First-principles data

* transition state of the gas-phase silylation Ir(hfac)(CO)2 + SiH4 → Ir(SiH3)(CO)2 + Hhfac, singlet path, step 2 of 2; Hhfac: hexafluoroacetylacetone (enol), hfac: hexafluoroacetylacetonate: ωB97X-D3(BJ) H-O distance (bond that the reaction forms) 1.48 Å, H-O Mayer bond order (bond that the reaction forms) 0.14
* product complex of the gas-phase protolysis Ir(hfac)(CO)2 + CH3OH → Ir(CH3O)(CO)2 + Hhfac, singlet; Hhfac: hexafluoroacetylacetone (enol), hfac: hexafluoroacetylacetonate: ωB97X-D3(BJ) H-O distance (bond that the reaction forms) 0.98 Å, H-O Mayer bond order (bond that the reaction forms) 0.88
* gas-phase reaction Ir(acac)(cod) + SiHCl3 = Ir(SiCl3)(cod) + acacH, Hacac: acetylacetone (enol), acac: acetylacetonate, cod: 1,5-cyclooctadiene: ωB97X-D3(BJ) H-O distance (new bond in the second product) 1.01 Å, H-O Mayer bond order (new bond in the second product) 0.86